{"compound": "Na₂Ba₂UO₂S₄", "space_group": "P1̄, #2", "system": "N atom occupying an O lattice site (NO)", "method": "r²SCAN with HSE06 band edges", "remark": "further charges may be stable", "zero-phonon line energy E_ZPL for capture of an electron by the defect with charge 0 [eV]": 1.69, "reorganization energy for electron capture by the q = 0 defect [eV]": 0.52, "mean phonon energy ħω for electron capture at q = 0 [meV]": 29, "lower bound on the HR factor for electron capture at charge 0": 18.1, "classical barrier for nonradiative electron capture in the 0 charge state [eV]": 0.66, "PL peak position for radiative electron capture by the 0 charge state [eV]": 1.17}
{"compound": "Sr₂CuAg", "space_group": "R3m, #160", "method": "r²SCAN+rVV10", "strain ε of the layer when freed from the bulk [%]": 0.2, "interlayer spacing in the crystal [Å]": 7.70, "shortest interlayer contact [Å]": 4.49}
{"compound": "C6H7BrN2O3Pb", "space_group": "P21/c", "system": "(100) surface, ending in Br over H, from the bulk band edges", "method": "HSE06", "ionization energy [eV]": 6.84}
{"compound": "Ti₅CuSb₂", "space_group": "I4/mcm, #140", "system": "(110) surface plane, terminated by half a plane of Ti₂Sb₂ over 2 Ti", "method": "r2SCAN", "sphere-integrated magnetic moment of the topmost titanium atoms [μB]": 0.03}
{"compound": "BaPdF5", "space_group": "C2/c", "system": "(100) surface, ending in F over F and BaPdF, from the bulk band edges", "method": "r2SCAN", "ionization energy [eV]": 7.84}
{"compound": "Ge₄Te₃Se", "space_group": "R3m, #160", "system": "vacancy on the Te sublattice (VTe)", "method": "DD-RSH-CAM", "remark": "further charges may be stable", "(0/−2) defect level above the top of the valence band [eV]": 0.02, "(0/−2) defect level below the bottom of the conduction band [eV]": 0.33}
{"compound": "CsErZnSe3", "space_group": "Cmcm", "system": "Cs on Er's site", "method": "r²SCAN+rVV10 with HSE06 band edges", "remark": "further charges may be stable", "N_unpaired (excluding 4f, q = 0)": 0.00, "N_unpaired (excluding 4f, q = -1)": 1, "N_unpaired (excluding 4f, q = -2)": 0.00}
{"compound": "ZnSe0.745S0.255", "space_group": "F-43m", "system": "random alloy", "method": "r2SCAN", "E_mix [meV per atom]": 5.9, "interaction parameter of mixing Ω_mix [eV per shared site]": 0.062, "mass density [g/cm^3]": 5.02, "excess volume over the linear Vegard interpolation between end members [%]": -0.1}
{"compound": "CdZnS₂", "space_group": "Pmc2₁, #26", "system": "Cd self-interstitial (Cdᵢ), at the defect's most favorable μ limit", "method": "r²SCAN with HSE06 band edges", "remark": "further charges may be stable", "ΔHf (EF = E_VBM + Eg/2) [eV]": 1.58}
{"compound": "Y₂NiRu", "space_group": "P4/mmm, #123", "system": "(100) surface plane, terminated by half a plane of NiRu over 2 Y", "method": "r2SCAN", "Δz of surface Ni (positive away from the slab center) [Å]": -0.44, "Δz of surface Ru (positive away from the slab center) [Å]": -0.42}
{"compound": "KLi₂AsSe₄", "space_group": "I4̄2m, #121", "system": "As-on-Li antisite (AsLi)", "method": "r²SCAN+rVV10 with HSE06 band edges", "remark": "further charges may be stable", "(+2/+1) defect level above the top of the valence band [eV]": 0.79, "(+2/+1) defect level below the bottom of the conduction band [eV]": 1.01, "(+1/0) defect level above the top of the valence band [eV]": 0.99, "(+1/0) defect level below the bottom of the conduction band [eV]": 0.80}
{"compound": "CaAl2Si2-type BaCd₂As₂", "system": "(101̄1) surface plane, terminated by Cd over As", "method": "r²SCAN+rVV10", "surface formation energy [J m⁻²]": 0.53}
{"compound": "Cu₂GeS₃", "space_group": "Imm2, #44", "system": "vacancy on the Cu sublattice (VCu)", "method": "HSE06", "(0/−1) defect level above the top of the valence band [eV]": 0.04, "(0/−1) defect level below the bottom of the conduction band [eV]": 0.61}
{"compound": "SnTe", "space_group": "Pnma, #62", "system": "vacancy on the Te sublattice (VTe), at the defect's most favorable μ limit", "method": "r²SCAN+rVV10 with HSE06 band edges", "remark": "further charges may be stable", "ΔHf (EF = E_VBM + Eg/2) [eV]": 1.42}
{"compound": "P2O5", "space_group": "Fdd2", "system": "N on O's site, site 16b at 0.07 0.36 0.47, in the growth that favours it most", "method": "r²SCAN with HSE06 band edges", "remark": "further charges may be stable", "E_f(q = 0, EF = E_VBM) [eV]": 2.34, "E_f(q = -1, EF = E_VBM) [eV]": 5.02}
{"compound": "orthorhombic Ca₂Si", "system": "vacancy on the Ca sublattice (VCa), Wyckoff 4c, x = 0.02, y = 0.25, z = 0.18", "method": "HSE06", "(0/−1) defect level above the top of the valence band [eV]": 0.01, "(0/−1) defect level below the bottom of the conduction band [eV]": 0.70, "(−1/−2) defect level above the top of the valence band [eV]": 0.04, "(−1/−2) defect level below the bottom of the conduction band [eV]": 0.67}
{"compound": "Heusler MgNi2In", "space_group": "Fm-3m", "system": "(111) surface, ending in half a plane of Mg over Ni", "method": "r2SCAN", "surface formation energy [J m⁻²]": 1.56}
{"compound": "NiSi64", "space_group": "P-43m", "system": "(110) surface, ending in 16 Si over 16 Si and 16 Si, from the bulk band edges", "method": "HSE06", "electron affinity [eV]": 4.55}
{"compound": "monoclinic HfO₂", "space_group": "P2₁/c, #14", "system": "W–Ba defect pair (WHf–BaHf)", "method": "HSE06", "remark": "some electrons of Ba_Hf–W_Hf(-3) may be the host's own", "total magnetic moment in charge state -3 [μB]": 1}
{"compound": "HfZrO₄", "space_group": "Pc, #7", "system": "W–Mg defect pair (WHf–MgHf), alloy in an ordered configuration", "method": "HSE06", "remark": "the host may rearrange around Mg_Hf–W_Hf(+3); the host may rearrange around Mg_Hf(+1); a lower state of Mg_Hf(+1) may be missing", "complex binding energy (positive means attraction) for Fermi level at the host's own trapped hole's level [eV]": 0.15}
{"compound": "BaBiSbO₆", "space_group": "P3̄1c, #163", "system": "K atom occupying a Ba lattice site (KBa)", "method": "r²SCAN with HSE06 band edges", "emission linewidth at 300 K for electron capture by the 0 charge state [eV]": 0.62}
{"compound": "TlTbS₂", "space_group": "R3̄m, #166", "system": "(101̄10) surface plane, terminated by S over TlTb, from the bulk band edges", "method": "HSE06", "remark": "4f levels left out", "electron affinity [eV]": 2.80}
{"compound": "PtSe", "space_group": "P42/mmc", "system": "(101) surface, ending in Se over 2 Pt", "method": "r2SCAN", "calculated surface gap [eV]": 0.00}
{"compound": "chalcopyrite AgInS2", "system": "thulium-on-silver substitution", "method": "r²SCAN with HSE06 band edges", "remark": "further charges may be stable; 4f levels left out", "(+2/+1) defect level above the top of the valence band [eV]": 1.38, "(+2/+1) defect level below the bottom of the conduction band [eV]": 0.09, "(+1/0) defect level above the top of the valence band [eV]": 1.44, "(+1/0) defect level below the bottom of the conduction band [eV]": 0.02}